Computed values

Compound  Space group  Functional  net magnetic moment μ [μ_B/atom]
TiCrAl6  P4/mmm  r2SCAN meta-GGA  0.29